gaseous SnH3Me, name: trihydrido(methyl)tin | binary-encounter-Bethe (BEB) theory on Hartree-Fock orbitals with an ωB97M-V threshold (remark: not checked against measurements) | Maxwellian electron-impact ionization rate coefficient at Te = 2 eV 2e-16 m³/s | Maxwellian electron-impact ionization rate coefficient at Te = 3 eV 1.8e-15 m³/s | Maxwellian electron-impact ionization rate coefficient at Te = 5 eV 1.2e-14 m³/s | Maxwellian electron-impact ionization rate coefficient at Te = 10 eV 6.3e-14 m³/s